## NiSi (nickel monosilicide) (space group Pnma, No. 62), free-standing 1.84 nm thick (010) film, 11 atomic layers thick, top surface covered by an ordered nitrogen overlayer at 3.5 atoms nm⁻²
RPBE on rescaled r2SCAN geometries results
density of states at the Fermi level (per atom of the conductor): 0.326 states/(eV atom)

## a-InZnO (In:Zn = 1:2), O atom (bonded to 2 In and 1 Zn; to 3 In and 1 Zn without the defect; 2.12 Å from the defect) at an O vacancy (charge +2; the missing O was bonded to 3 In and 2 Zn; nearest metals Zn at 2.2 Å, In at 2.4 Å, In at 2.4 Å, Zn at 2.4 Å and In at 2.6 Å)
LAK on r2SCAN geometries results
remark: such values missed their lab check; a learned potential made the glass
quadrupole coupling C_Q of ¹⁷O: 4.11 MHz